Computed values

When wurtzite zinc polonide is calculated with r²SCAN+rVV10, the DOS effective mass md* of the conduction band is 0.019 mₑ, the electron effective density of states (Nc) at room temperature is 6.4e+16 cm^-3, the CB1–CB2 separation is 0.91 eV, the valence-band hole effective mass is 0.67 mₑ, the m*_DOS,h is 1.0 mₑ and the NV (300 K) is 2.6e+19 cm^-3.